First-principles data

Formula & Space group & System & observed & Method & Remark & Result \\
\hline
PtHfS$_{2}$Se$_{2}$ & Pm & neutral Pt on the Hf site (PtHf), relative to the pure elements, supercell of 24 atoms & - & r²SCAN+D3(BJ) & - & ΔE$_{f}$ 3.62 eV \\
Zn$_{2}$Cu$_{5}$(0 0 1) surface & C2/m & d$_{slab}$ = 5.8 Å & - & GGA-PBEsol & - & E$_{surf}$ 1.72 J/m2 \\
ordered Sb$_{2}$Se$_{1.5}$Te$_{1.5}$ & C2/m & nanosheet, N = 2 layers & - & HSE06+D3(BJ) & - & theoretical direct band gap 0.688 eV \\
MoPt2-type Pt$_{2}$V(0 0 1) surface & - & d$_{slab}$ = 8.4 Å & - & GGA-PBE & - & E$_{surf}$ 2.19 J/m2 \\
zinc-blende BiGa(1 1 0) surface & - & d$_{slab}$ = 17.9 Å & - & GGA-PBEsol & - & average nearest-neighbor distance ⟨d$_{NN}$⟩ 2.731 Å; slab thickness d between the centres of the outermost atoms 16.23 Å; shortest interatomic distance 2.714 Å \\
wurtzite ZnSe(10$\bar{1}$0) surface & - & d$_{slab}$ = 10.3 Å & ZnSe (F-43m): ionisation energy 6.7 eV (sum of band gap and electron affinity) & GGA-PBE & - & ionization energy 5.61 eV \\
ZnNa$_{2}$S$_{2}$ & Ibam & - & - & SCAN & doubtful: it includes the strain energy of another functional's geometry & formation enthalpy -1.17 eV/atom \\
Ca$_{2}$NBr(11$\bar{2}$0) surface & R$\bar{3}$m & d$_{slab}$ = 5.5 Å & - & GGA-PBEsol & - & ionization energy 2.95 eV \\
Ag2SnTe3 & Imm2 & (100) surface, 6.8 Å film & - & GGA-PBEsol & - & E$_{surf}$ 0.30 J/m2 \\
S & P3$_{2}$21 & substitutional Sb dopant (SbS), on 1 of 27 sublattice sites & - & GGA-PBEsol & - & total spin moment per cell 1 Bohr magnetons; largest on-site spin moment 0.303 Bohr magnetons \\
HgNa$_{4}$P$_{2}$ & R$\bar{3}$m & C atom occupying a P lattice site (CP), on 1 of 8 sublattice sites & - & PBE0 & - & theoretical maximum bandgap in the neighbourhood of the Fermi energy 0.786 eV; theoretical E$_{LUMO}$ − E$_{HOMO}$ 0.000 eV; total spin moment per cell 1 Bohr magnetons; largest on-site spin moment 0.530 Bohr magnetons \\
SnGeSeTe(11$\bar{2}$0) surface & R3m & d$_{slab}$ = 8.4 Å & - & PET-MAD-S 1.6 (machine-learned potential) & - & E$_{surf}$ 0.28 J/m2 \\